orthorhombic HfTa₂C₂ (No. 71) | HSEsol | ΘD (elastic): 469.9 K